Calculations on BaNiF4 (space group R3m) with r²SCAN (remark: the magnetic order is undecided) yield a magnetic moment of 0.1 Bohr magnetons per atom.
With r²SCAN+rVV10, we obtain for CsTl2VO4 (space group P21/m) a magnetic moment of 0.0 Bohr magnetons per atom.
With r²SCAN, we obtain for Zn2Ni3SbO8 (space group R-3m) a magnetic moment of 0.0 Bohr magnetons per atom.
With r²SCAN, we obtain for LiCoAl2 (space group Fm-3m) a magnetic moment of 0.0 Bohr magnetons per atom.